DFT results

formula; symmetry; method; mean distance d_avg of the 5 nearest atoms from the Tl site [Å]
TlSeS; P21/c; r2SCAN; 2.798